First-principles data

Crystal & Symmetry & Case & Theory & Remark & Formation energy [eV/atom] \\
\hline
Sc2Au2Zn3 & C2/m & - & r²SCAN & - & -0.58 \\
Ir5Al7 & P3m1 & - & HSE06 & doubtful: it includes the strain energy of another functional's geometry & -0.50 \\
H4MnSb3NS6 & R3 & - & HSE06 & - & -0.42 \\
Au3NbSeTe3 & R3m & - & MACE-MPA-0+D3(BJ) (machine-learned potential) & - & -0.19 \\
CoPSe4 & C2/m & - & r²SCAN+rVV10 & - & -0.23 \\
In5As2P2Sb & P1 & 44% unlike-species pairs, P1 ordering & PBEsol & - & -0.17 \\
Ti2I3Br3 & Amm2 & - & vdW-DF3-opt1 & doubtful: it includes the strain energy of another functional's geometry & -1.38 \\
Co2Cu4AgPt & Pmm2 & - & MACE-MPA-0 (machine-learned potential) & - & 0.12 \\